crystal & space group & system & theory & remark & isotropic ⁶⁹Ga hyperfine coupling a [MHz] & axial ⁶⁹Ga hyperfine coupling b (A∥ = a + 2b) [MHz] \\
\hline
α-GaN & - & Mn_{Ga}, charge +2, spin 1, about C3v symmetry, nucleus: Ga with 4 N at 1.94 to 1.97 Å, 6.08 Å from the atom with the most spin, mean of 6 alike & r2SCAN on HSE06 geometries & the isotropic part lacks core polarization; in a test radical the isotropic part was over 25% off the all-electron value & 1.41 & 0.08 \\
beta-Ga2O3 & C2/m & Ge on Ga's site next to a vacancy of Ga, charge 0, spin 1, on the Ga site with 4 O at a mean 1.84 Å and the Ga site with 4 O at a mean 1.84 Å, about C2h symmetry, nucleus: Ga with 4 O at 1.83 to 1.88 Å, 3.25 Å from the atom with the most spin, mean of 4 alike & DD-PBE0 on HSE06 geometries & the isotropic part lacks core polarization & -1.53 & 0.20 \\